First-principles data

With DFT (LDA), we obtain for a 2D form of Bi<sub>2</sub>Se<sub>2</sub>Te (bilayer, 180° twist, Se on top of Se) an E<sub>vac</sub> − E<sub>VBM</sub> of 5.93 eV.
With DFT-PBE, we obtain for a sheet of PtS2 (two layers, turned 180°, S over a deeper S) (remark: doubtful) an E<sub>vac</sub> − E<sub>VBM</sub> of 5.67 eV.
Calculations on a sheet of MoS2 (two layers, turned 180°, S over Mo) with MS2 yield an E<sub>vac</sub> − E<sub>VBM</sub> of 5.63 eV.
With HSE06@PBE, we obtain for a 2D form of CdInAlS<sub>4</sub> (two stacked monolayers, same orientation, sulfur above deeper-lying sulfur) (remark: doubtful) an E<sub>vac</sub> − E<sub>VBM</sub> of 5.74 eV.
With r²SCAN+D3(BJ), we obtain for a 2D form of GeSe<sub>2</sub> (bilayer, parallel stacking, Se over Se) an E<sub>vac</sub> − E<sub>VBM</sub> of 5.87 eV.
With rev-vdW-DF2, we obtain for a 2D form of PbSb<sub>2</sub>Te<sub>4</sub> an E<sub>vac</sub> − E<sub>VBM</sub> of 5.31 eV.
With PBEsol+D3(BJ), we obtain for a sheet of GaSe (two layers, turned 180°, Se over Ga) an E<sub>vac</sub> − E<sub>VBM</sub> of 5.35 eV.
Calculations on a 2D form of ordered In<sub>0.5</sub>Ga<sub>0.5</sub>S (bilayer, parallel stacking, S over S) with r²SCAN+D3(BJ) (remark: doubtful) yield an E<sub>vac</sub> − E<sub>VBM</sub> of 6.73 eV.